Simulation summary

Compound & Space group & Case & Method & Formation energy [eV] \\
\hline
In$_{5}$IrLa & P4/mmm & neutral vacant iridium site, Ir-rich & r2SCAN & 1.83 \\